First-principles data

Hf<sub>6</sub>Zn<sub>7</sub>(10-11) surface (R-3m), slab thickness = 4.4 Å; PBEsol; N(E) within ~0.2 eV of E<sub>F</sub> 0.898 states/eV per atom
AlMn(101) surface (I4<sub>1</sub>/amd), slab thickness = 6.6 Å; PBEsol+SOC; magnetic moment 1.48 μB/atom